- N_O in a-InGaZnO4, at an O site originally bonded to Ga at 1.89 Å, Zn at 1.95 Å, In at 2.12 Å: HISS (remark: a learned potential made the glass; not checked against measurements, and a related check on crystals missed; one site in one model) reaction energy for filling the oxygen vacancy with ½N2 (charge state 0 → -1, Fermi level at the CBM, negative if favorable) -0.90 eV, reaction energy for filling the oxygen vacancy with ½N2 (charge state +2 → -1, Fermi level at the CBM, negative if favorable) -1.52 eV